Simulation summary

Compound & Case & Theory & Remark & Ru-Cl bond length within the adsorbate [Å] \\
\hline
RuCl(CO) on RuAl(100) with Al termination and an C precoverage of 5.6 per nm² & slab cell with a surface area of 1.07 nm² & rev-vdW-DF2 & the surface itself rearranges; the layer rearranges into a higher form than its reference, and a lower one may exist & 2.50 \\